MACE-MPA-0 (machine-learned potential) run on YTiIr2Al (I-4m2, no. 119) finished: volume = 19 Å³ per atom
TM run on Na2Mg2Si2O7 (P-31m) finished: energy of formation = -2.7 eV per atom
PBEsol+D3 run on Mg2OS (Pmmn, no. 59), at 2 GPa finished: calculated smallest direct gap = 3.215 eV
r²SCAN run on CdZnSSe (Pmm2, no. 25), -1.2% biaxial strain in the (001) plane finished: volume = 24 Å³ per atom
LDA run on Ti2PS2 (C2/m, no. 12) finished: density of states within about 0.4 eV of the Fermi level = 0.462 states/eV per atom
r2SCAN-L run on RuCu2Al (Pmmm, no. 47) finished: calculated band gap = 0.0 eV
PBEsol+DMFT run on MnFeAs4 (P2/m, no. 10) finished: calculated band gap = 0.0 eV
r²SCAN run on Mo2Ru2CoIrSi6 (Fmm2, no. 42), +2.4% shear strain between [010] and [001] (remark: without LO-TO splitting) finished: top optical phonon = 382 cm⁻¹